First-principles data

amorphous TiO2 surface bearing 4.1 OH groups per nm², bis(ethylcyclopentadienyl)ruthenium adsorbed on a full inhibitor layer of butanethiol (bound by BuSH + OH* → C4H9S* + H2O; 2.7 per nm²), less one molecule per cell,, surface cell area 1.46 nm² by transition-state theory on optB88-vdW//r²SCAN+rVV10 (remark: not checked against measurements; one patch of a glass that a learned potential made; with estimated vibrations) → Arrhenius desorption activation energy of the intact molecule at 250 °C 0.98 eV, common logarithm of k_des in s⁻¹ for the molecularly adsorbed species leaving intact at 150 °C 6.6, common logarithm of k_des in s⁻¹ for the molecularly adsorbed species leaving intact at 250 °C 8.8, common logarithm of k_des in s⁻¹ for the molecularly adsorbed species leaving intact at 350 °C 10.3
otherwise hydrogen-terminated Si(110) surface, band of the Si-H stretch of SiH bonded to three Si (one mode per cell) at the reacting site after the step SiH3* → SiH* + H2(g) (at two bonded surface atoms (Si-SiH3 and Si-H)), 1.3 nm² surface cell by rev-vdW-DF2 (remark: the product may have lower forms) → harmonic wavenumber 2087 cm⁻¹
elementary step Al(CH2CHCH2)I* → AlI* + CH2CHCH2* on RhAl(110) with mixed Al/Rh termination by optB88-vdW//rev-vdW-DF2 (remark: this method puts whole depositions too far uphill) → surface reaction energy ΔE, each adsorbate in its own cell -0.25 eV
electron-induced dipolar dissociation of gaseous W(PF3)3 into W(PF3)2⁺ and PF3⁻ by B2GP-PLYP-D3(BJ)//ωB97X-D3(BJ) (remark: not checked against measurements; a ground state's spin is unsure) → thermochemical threshold at 0 K 10.77 eV
aqueous species Ru(C3H2O4)(H2O)4⁺, octahedral, doublet, ligand bound by 2 carboxyl O; ligand, in any protonation state: malonate by B3LYP-D4/C-PCM with 12 explicit outer waters → mean Ru–O_carboxyl distance 2.010 Å, mean Ru–O(H2O) bond length 2.071 Å, hydrogen-bond number N_HB (donor: solute, acceptor: outer waters) 8, H-bond count with outer waters (solute as acceptor) 4
amorphous InGaZnO4, O atom (neighbours Ga at 1.95 Å (which has 5 O), In at 2.04 Å (6 O), In at 2.13 Å (6 O)), no defects, quench #8, broadening = 1 eV, energy calibrated to expt. ZnO peak by LAK with a full core hole on r²SCAN geometries (remark: not checked against measurements; a learned potential made the glass) → O K-edge absorption cross section at the 1st of 2 peaks 0.91 Mb, σ_abs at O K-edge peak 2 of 2 0.96 Mb
α-quartz SiO2 [P3221], As on Si's site next to interstitial O, charge 0, spin 1/2, about C1 symmetry, nucleus: Si with 4 O at 1.61 to 1.62 Å, 2.98 Å from the atom with the most spin by hybrid DFT (HSE06) → Voronoi spin population of the atom -0.003 electrons, site-projected net spin of s character (PAW sphere) -0.001 electrons, p-orbital spin population in the atom's PAW sphere -0.002 electrons
non-crystalline In-Ga oxide of metal composition In:Ga = 1:1, Ga atom (bonded to 4 O; 2.54 Å from the defect) at an O vacancy holding one H (charge -1; as H on metal; the missing O was bonded to 1 In and 2 Ga; nearest metals In at 1.5 Å, Ga at 1.7 Å, Ga at 2.7 Å, Ga at 3.5 Å and In at 3.7 Å) by LAK on r²SCAN geometries (remark: such values missed their lab check; a learned potential made the glass; metals trap two of the electrons, and in HSE06 such forms are almost never as stable as charge +1) → ⁷¹Ga quadrupole coupling constant (C_Q) 22.2 MHz